According to PBE, triclinic Ga$_7$As$_3$PSb$_3$ (space group P1) has a volume of 25.7 Å³ per atom.

At the r2SCAN level, the (10-10) facet of hexagonal ZrN (space group P6$_3$/mmc) (film thickness 8.2 Å) (remark: doubtful: it includes the strain energy of another functional's geometry) shows a surface energy of 1.70 J/m².

At the PBE level, the (0001) facet of hexagonal Gd$_2$O$_3$ (space group P-3m1) (film thickness 17.5 Å) (remark: doubtful: it includes the strain energy of another functional's geometry) shows a surface energy of 0.63 J/m².

At the HSE06@PBE level, the (100) facet of orthorhombic ordered Ge$_{0.5}$Si$_{0.5}$O$_2$ (space group Cmmm) (film thickness 12.1 Å) shows a calculated band gap of 4.87 eV.

At the PBE level, monoclinic Ag$_3$O$_4$ (space group P2$_1$/c) (remark: doubtful) shows a density of states within about 0.4 eV of the Fermi level of 0.418 states/eV per atom.

At the r2SCAN level, a (111)-oriented film of SrF$_2$ (roughly 10 Å in thickness, outermost F sites occupied by H) shows a calculated band gap of 4.96 eV.

At the HSE06 level, a neutral In antisite on the Al site (site 3 of 3) in triclinic InGa$_2$Al$_3$As$_6$ (space group P1) (supercell size: 24 atoms) shows a calculated widest gap near the Fermi level of 1.401 eV and a calculated gap between filled and empty levels of 1.401 eV.

According to PBE, the (110) facet of cubic LiCrRu$_2$ (space group Fm-3m) (film thickness 6.2 Å) (remark: doubtful) has a surface energy of 2.13 J/m².